compound  case  method  remark  result
OH-covered amorphous HfO2 (6.7 nm⁻²) whose OH was then replaced by Cl at 1.7 nm⁻²  recoil ejection of HfCl from the surface, kick along the outward normal to the group HfCl as a whole with ligands that it shared with its neighbours, which has 6 Hf-O and 1 Cl-Hf bonds to the surface and whose Hf lies 3.57 Å below the highest atom, 1.19 nm² cell at 0 K, one trajectory after a recoil of 13.71 eV  r2SCAN molecular dynamics  may be off, as the trajectory didn't conserve energy well; a learned potential made the glass  angle of its flight from the normal (as the HfCl(OH)3 comes clear) 23 degrees; kinetic energy of its lateral motion (as the HfCl(OH)3 comes clear) 0.20 eV; kinetic energy of its rotation and vibration (as the HfCl(OH)3 comes clear) 1.33 eV; kinetic energy of the slab (as the HfCl(OH)3 comes clear) 1.62 eV; largest displacement in the slab (as the HfCl(OH)3 comes clear) 3.72 Å
amorphous InGaZnO4 slab, bare before 7.7 HCl per nm² were added  recoil ejection of GaCl from the surface, kick along the outward normal to the group GaCl as a whole with ligands that it shared with its neighbours, which has 3 Ga-O, 1 Ga-Cl and 1 Cl-Zn bonds to the surface and whose Ga lies 4.11 Å below the highest atom, 1.16 nm² cell at 0 K, one trajectory after a recoil of 12.54 eV  r2SCAN molecular dynamics  may be off, as the trajectory didn't conserve energy well; a learned potential made the glass  angle of its flight from the normal (as the GaCl2(OH) comes clear) 39 degrees; kinetic energy of its lateral motion (as the GaCl2(OH) comes clear) 0.48 eV; kinetic energy of its rotation and vibration (as the GaCl2(OH) comes clear) 1.44 eV; kinetic energy of the slab (as the GaCl2(OH) comes clear) 3.91 eV; largest displacement in the slab (as the GaCl2(OH) comes clear) 4.53 Å
H-terminated Si(111) (one H per surface Si) after addition of 3.5 HF per nm²  recoil ejection of F from the surface, kick along the outward normal to the F atom, which has 1 F-Si bond to the surface and lies 0.28 Å below the highest atom, 1.15 nm² cell at 0 K, one trajectory after a recoil of 4.66 eV  r2SCAN molecular dynamics  may be off, as the trajectory didn't conserve energy well  angle of its flight from the normal (as the F3Si comes clear) 58 degrees; kinetic energy of its lateral motion (as the F3Si comes clear) 0.18 eV; kinetic energy of its rotation and vibration (as the F3Si comes clear) 1.03 eV; kinetic energy of the slab (as the F3Si comes clear) 0.20 eV; largest displacement in the slab (as the F3Si comes clear) 0.18 Å
β-Si3N4(0001) functionalized with 6.0 NH2 and 6.0 NH per nm² and then modified by adding 1.3 HF per nm²  recoil ejection of H from the surface, kick along the outward normal to the H atom and not to its ligands, which has 1 H-F bond to the surface or its ligands and lies 1.54 Å below the highest atom, 1.50 nm² cell at 0 K, one trajectory after a recoil of 7.174 eV  r2SCAN molecular dynamics  -  angle of its flight from the normal (as the H comes clear) 52 degrees; kinetic energy of its lateral motion (as the H comes clear) 0.88 eV; kinetic energy of the slab (as the H comes clear) 0.41 eV; largest displacement in the slab (as the H comes clear) 0.39 Å
(111) surface of aluminum, initially bare, with 14.5 chlorine atoms added per square nanometer  recoil ejection of Al2Cl6 from the surface, kick along the outward normal to the group Al2Cl6 as a whole, which has 1 Al-Cl bond to the surface and whose Al lies 1.21 Å below the highest atom, 0.83 nm² cell at 0 K, one trajectory after a recoil of 4.544 eV  r2SCAN molecular dynamics  the fragment may still share charge with the slab where its flight was stopped  angle of its flight from the normal (as the Al2Cl7 comes clear) 2 degrees; kinetic energy of its lateral motion (as the Al2Cl7 comes clear) 0.00 eV; kinetic energy of its rotation and vibration (as the Al2Cl7 comes clear) 0.30 eV; kinetic energy of the slab (as the Al2Cl7 comes clear) 0.18 eV; largest displacement in the slab (as the Al2Cl7 comes clear) 0.67 Å
α-cristobalite SiO2(101) with 4.9 F per nm², then modified (O replaced by 2 F: 0.6 per nm²)  recoil ejection of Si from the surface, kick along the outward normal to the Si atom and not to its ligands, which has 2 Si-O and 2 Si-F bonds to the surface or its ligands and lies 1.00 Å below the highest atom, 1.63 nm² cell at 0 K, one trajectory after a recoil of 20.26 eV  r2SCAN molecular dynamics  -  angle of its flight from the normal (as the SiF2 comes clear) 16 degrees; kinetic energy of its lateral motion (as the SiF2 comes clear) 0.16 eV; kinetic energy of its rotation and vibration (as the SiF2 comes clear) 3.46 eV; kinetic energy of the slab (as the SiF2 comes clear) 1.21 eV; largest displacement in the slab (as the SiF2 comes clear) 0.46 Å